compound & symmetry & system & method & result \\
\hline
Co$_{3}$NiSi$_{8}$ & Pmmm & Si$_{\mathrm{i}}$ (q = 0) center, 24-atom cell & PBEsol & D(E) averaged from about 0.4 eV below to about 0.4 eV above E$_{F}$ 0.196 states/eV per atom \\
TiCoGe & P-62m & - & PBE & D(E) averaged from about 0.4 eV below to about 0.4 eV above E$_{F}$ 0.808 states/eV per atom; spin polarization near the Fermi level 4.95 %; highest spin moment of any atom 0.292 Bohr magnetons \\